InAl7N8 (No. 156), -2% biaxial strain in the (10-10) plane
functional: MACE-MPA-0+D3(BJ) (machine-learned potential)
volume: 10.7 Å³ per atom